XeF2 [I4/mmm], -0.75% axial strain in the [001] direction by r2SCAN+rVV10 → hole effective mass (harmonic mean over directions) 1.837 m_e
CdGe3Se2Te2 [R3m] by GGA-PBEsol (remark: doubtful: the gap is so narrow that the bands may be inverted) → hole effective mass (harmonic mean over directions) 0.188 m_e
YGeNO2 [Imma] by GGA-PBEsol → hole effective mass (harmonic mean over directions) 0.724 m_e
Ga7InSe5S3 [P3m1], (0001) biaxial strain, ε = -1.5% by r2SCAN+D3(BJ) → hole effective mass (harmonic mean over directions) 0.440 m_e, strain energy Es 4.559 meV per atom, mean in-plane normal stress in the tension-positive convention -1.997 GPa
SnZrMg2O6 [R3] by r²SCAN (remark: doubtful) → hole effective mass (harmonic mean over directions) 2.857 m_e
scheelite-type VLuO4 [I41/a], +2.4% axial strain in the [100] direction by r²SCAN (remark: doubtful) → hole effective mass (harmonic mean over directions) 2.041 m_e
C7H4Cl2Se [P21/m] by r2SCAN+D3(BJ) (remark: doubtful) → hole effective mass (harmonic mean over directions) 5.460 m_e
ReVMo2Te8 [Imm2], (010) biaxial strain, ε = +2% by rev-vdW-DF2 (remark: doubtful: the gap is so narrow that the bands may be inverted) → hole effective mass (harmonic mean over directions) 1.297 m_e
CaCsSbCl6 [P312] by optB88-vdW (remark: doubtful) → hole effective mass (harmonic mean over directions) 4.841 m_e
LaAgSe2 [R-3m] by WC (remark: doubtful) → hole effective mass (harmonic mean over directions) 0.511 m_e
GeSiO4 [C2] by r²SCAN (remark: doubtful) → hole effective mass (harmonic mean over directions) 3.695 m_e
AsNS2Cl6 [Immm] by HSE06+D3 (remark: doubtful) → hole effective mass (harmonic mean over directions) 1.621 m_e
C4H12F4O2S2Sn2 [P-1], P = 4.5 GPa by r2SCAN+rVV10 (remark: doubtful) → hole effective mass (harmonic mean over directions) 1.752 m_e
C17H10N5O8Se4 [P-1], lattice parameters set to C17H10N5O8S4 values by mTASK → hole effective mass (harmonic mean over directions) 1.932 m_e
CH4N2Se [P-421m] by DFT-LDA → hole effective mass (harmonic mean over directions) 2.149 m_e
SnO2 [P63/mmc] by GGA-PBEsol (remark: doubtful) → hole effective mass (harmonic mean over directions) 3.426 m_e